First-principles data

ordered Ga0.5Al0.5P (P3m1), under biaxial strain of -1% in the (0001) plane
functional: PBEsol on HSE06 bands+SOC
directionally averaged electron mobility at room temperature: 435.4 cm²/Vs
average electron mobility in the strained plane at room temperature: 407.5 cm²/Vs
electron mobility perpendicular to the strained plane at room temperature: 491.1 cm²/Vs
hole mobility μh at room temperature (averaged over directions): 184.4 cm²/Vs
hole mobility at room temperature averaged over directions in the strained plane: 216.0 cm²/Vs
component of the hole mobility tensor normal to the strained plane at room temperature: 121.1 cm²/Vs